First-principles data

r²SCAN+rVV10 predicts that Sn(NMe2)4 adsorbed on hydroxylated wurtzite ZnO(0001), with 5.6 bridging OH per nm² (associative (non-dissociative) adsorption at 0.92 nm⁻²) (remark: the slab has an unscreened polarization field; a bond of the surface opens) has a shortest interfacial Sn-O bond, adsorbate Sn to substrate O of 2.11 angstrom, a shortest interfacial N-Zn bond, adsorbate N to substrate Zn of 2.08 angstrom, a largest Sn-N bond length change upon adsorption of 0.146 angstrom and a largest C-N bond length change upon adsorption of 0.029 angstrom.